Calculated properties

According to OFR2, Ni7Pd3 in C2/m has a formation energy of 0.04 eV per atom.